First-principles data

1. AlTe [R-3m, no. 166], starting from the C2/m structure: PET-OMat-S+D3(BJ) (machine-learned potential) structural energy difference relative to the R3m form 0.14 meV/atom
2. NiAs-type MgTe: PET-MAD-S 1.6+D3(BJ) (machine-learned potential) structural energy difference relative to the R3m form 25.93 meV/atom